Calculated properties

Li5BS4 in Pmmn by r2SCAN+SOC → valence spin splitting 0.00 meV, valence spin splitting coefficient α 0.00 eV Å, conduction spin splitting 0.00 meV, conduction spin splitting coefficient α 0.00 eV Å
SrAg2Au4 in I4/mmm by DFT-r2SCAN → unscreened plasma energy of free electrons 5.44 eV, least unscreened plasma energy over polarisations 4.99 eV, plasmonic quality −ε1/ε2 at 633 nm 0.85, sunlight absorbed by an opaque piece 34 %, daylight through a 10 nm film 34 %, width of hyperbolic range 0.00 eV
monoclinic TiZrHf2N4 in P2/m, monoclinic by DFT-r2SCAN → mean Bader charge (Hf) 2.11 e, mean Bader charge (Zr) 1.97 e, mean Bader charge (Ti) 1.71 e, mean Bader charge (N) -1.97 e
Tl2InPuCl8 in P2/m by r2SCAN+rVV10 → volume 30.8 Å³/atom
orthorhombic AuHf4C2 in Cmcm, orthorhombic by DFT-r2SCAN → interband ε2 (0.5 eV) 44, interband ε2 (0.75 eV) 34, interband ε2 (1 eV) 26, interband ε2 (1.25 eV) 23, interband ε2 (1.5 eV) 21, interband ε2 (2 eV) 11
monoclinic TeCl3AsF6 in P21/c, monoclinic by r2SCAN+rVV10 → nearest neighbours (As–F) 1.71 Å, nearest neighbours (Te–Cl) 2.28 Å
RbK2Br3 in Immm by r2SCAN+rVV10 → energy above hull 5 meV/atom, cohesive energy 3.16 eV/atom, density 3.04 g/cm³
Ni5RhPt6 in Immm by DFT-r2SCAN → resistivity times mean free path along worst axis 9.55 ×10⁻¹⁶ Ω m², spin polarisation of current 14 %